Simulation summary

| Compound | System | Method | Remark | Result |
|---|---|---|---|---|
| free-standing HfO$_2$ slab (parent phase: monoclinic P21/c, orientation: ($\bar{1}$11), cation layers: 5) | 44 Å² surface cell, 6 H$_2$O added to each of the top and bottom faces | one-shot HSE06 on r2SCAN+rVV10 orbitals and geometries | not checked against measurements; some molecules are loosely bound and turn easily; sensitive to the arrangement of H; the k-mesh can miss a band edge | electron affinity (from the bulk band edge, mean of both faces) 0.71 eV |
| Pca2_1 Hf$_{0.5}$Zr$_{0.5}$O$_2$ (100) slab in vacuum (6 cation layers) | polar direction c, Hf/Zr/Hf/Zr plane sequence, each surface loses 2 O and gains as many NH per 26 Å² cell | r2SCAN+rVV10 | not checked against measurements; sensitive to the arrangement of H; the k-mesh can miss a band edge | electron affinity (from the bulk band edge, polarization's positive face) 1.33 eV; electron affinity (from the bulk band edge, polarization's negative face) 1.50 eV |